{"formula": "rhombohedral ordered Al₀.₅In₀.₅N", "sg": "R-3m", "xc": "SCAN", "volume [Å³/atom]": 10.4}